- Ga vacancy (V_Ga) in an unsupported GaTe monolayer: HSE06 hybrid DFT (remark: a further charge may be stable) most stable charge with Fermi level in mid gap -1 e, highest stable charge 1 e, lowest stable charge -1 e
- V_Zr defect in a suspended 1T-ZrS2 monolayer: HSE06 hybrid DFT most stable charge with Fermi level in mid gap 0.00 e, highest stable charge 2 e, lowest stable charge -2 e
- Au on Se's site in free-standing monolayer 2H-WSe2: dielectric-dependent range-separated hybrid r²SCAN most stable charge with Fermi level in mid gap 0.00 e, highest stable charge 1 e, lowest stable charge -1 e
- N on As's site in free-standing monolayer arsenene (buckled honeycomb): HSE06 hybrid DFT most stable charge with Fermi level in mid gap 0.00 e, only stable charge 0.00 e
- Ge_Te in free-standing monolayer 2H-MoTe2: r²SCAN+rVV10 most stable charge with Fermi level in mid gap 0.00 e
- interstitial platinum within the layer of free-standing single-layer 2H-MoS2: r²SCAN+rVV10 most stable charge with Fermi level in mid gap 0.00 e
- substitutional Sn on the S site in a freestanding pentagonal PdS2 monolayer: HSE06 hybrid DFT most stable charge with Fermi level in mid gap 0.00 e, highest stable charge 0.00 e, lowest stable charge -1 e
- Ti vacancy (V_Ti) in an unsupported TiS3 monolayer: HSE06 hybrid DFT most stable charge with Fermi level in mid gap 0.00 e, highest stable charge 0.00 e, lowest stable charge -1 e
- Br substituting for P in free-standing puckered monolayer black phosphorus: rev-vdW-DF2 most stable charge with Fermi level in mid gap 0.00 e
- Hf-substitutional Se in freestanding ML 1T-HfSe2: rev-vdW-DF2 most stable charge with Fermi level in mid gap 0.00 e
- extra H atom on the surface of free-standing puckered monolayer SnS: dielectric-dependent range-separated hybrid r²SCAN most stable charge with Fermi level in mid gap 1 e, highest stable charge 1 e, lowest stable charge -1 e
- Ru on W's site beside a vacancy of S in free-standing monolayer 2H-WS2: rev-vdW-DF2 most stable charge with Fermi level in mid gap 0.00 e
- K adatom on free-standing monolayer 2H-MoSe2: HSE06 hybrid DFT (remark: a further charge may be stable) most stable charge with Fermi level in mid gap 1 e, highest stable charge 1 e, lowest stable charge 0.00 e
- Se-substitutional Cl in freestanding ML 1T-ZrSe2: r²SCAN+rVV10 most stable charge with Fermi level in mid gap 1 e
- In_B defect in a freestanding h-BN monolayer: HSE06 hybrid DFT most stable charge with Fermi level in mid gap 0.00 e, highest stable charge 0.00 e, lowest stable charge -1 e
- Ge substituting for Se in free-standing monolayer InSe: HSE06 hybrid DFT most stable charge with Fermi level in mid gap 0.00 e, highest stable charge 1 e, lowest stable charge -1 e